DFT results

1. AlN(10-10), with one F on each top Al and one H on each top N, etch step *Al + *NH2 + HBr(g) → *Al-Br + NH3(g) (HBr turning NH2 into NH3; once the site has reacted with 1 HBr), 0.93 nm² cell: r²SCAN+rVV10 (remark: the reference surface relaxed to a lower form; the saddle covers only a later part of the step; so low a frequency is only rough) transition-state imaginary frequency ν‡ (lower limit) 38 1/cm
2. ZrC in Fm-3m, interstitial Mg: RPBE on r²SCAN geometries (remark: not checked against measurements) heat of solution of Mg from bulk magnesium 6.88 eV
3. nitrogen on the oxygen site near the interface of a-SiO<sub>2</sub> on a-InGaZnO<sub>4</sub>, 5.5 Å from interface 1 in a-SiO<sub>2</sub>, coordinated by 2 Si: HSE06 hybrid DFT (remark: one site in one model; shallow levels aren't counted; includes a wider rearrangement of the stack; a more oxidized form may be more stable; a charge that is stable in HSE06 wasn't tried in r2SCAN) most stable defect charge state with the Fermi energy at the amorphous InGaZnO<sub>4</sub> valence-band edge 5 e, most stable charge state when E<sub>F</sub> lies at the CBM of a-InGaZnO<sub>4</sub> 0.00 e
4. rutile GeO2 in P42/mnm, Ga on Ge's site, charge 0, spin 1/2, about Cs symmetry, nucleus: O with 2 Ge at 1.84 to 1.86 Å and 1 Ga at 1.95 Å, 2.75 Å from the atom with the most spin, mean of 2 alike: r²SCAN on HSE06 geometries ¹⁷O quadrupolar coupling constant C<sub>Q</sub> 6.74 MHz, spin-up minus spin-down electron count in the atom's Voronoi cell 0.030 electrons
5. NiAl in Pm-3m, adsorbed atomic N on the (110) surface, unreconstructed, with the step along [1-11], on the vicinal (5 4 -1) surface with terraces 10.5 Å wide, one N per 9.9 Å of step, with N at the step, bonded to 1 Al of the step's edge, 1 Al of the terrace, 1 Ni of the step's foot and 1 Al of the step's foot: GGA-PBEsol height relative to the unrelaxed step edge -0.74 Å, signed horizontal distance from the ideal, unrelaxed step edge (downhill positive) 1.84 Å, shortest N-Al interatomic distance 1.90 Å
6. the gas-phase oxidative addition TaHCp2 + Cl2 → TaHCp2Cl2: ωB97X-D3(BJ) Hirshfeld (stockholder) charge of tantalum in the product 0.43 e
7. In migration in bulk Ir: RPBE (remark: the same calculation in r2SCAN missed its lab check) E<sub>a</sub> (diffusion, incl. any defect formation) 3.67 eV
8. β-gallium oxide, O-site C complexed with Ga-site Ge, minimum-energy configuration at every charge state: r2SCAN meta-GGA (remark: the supercell may bias an open shell's anisotropy; not checked against measurements) lowest eigenvalue of the elastic dipole tensor in charge state 0 (positive for lattice expansion) 0.1 eV, P<sub>2</sub> (q = 0), elastic dipole tensor eigenvalue with P<sub>1</sub> ≤ P<sub>2</sub> ≤ P<sub>3</sub> (positive for expansion) 4.2 eV, largest eigenvalue of the defect force-dipole tensor at charge 0 (positive when the defect expands the lattice) 7.5 eV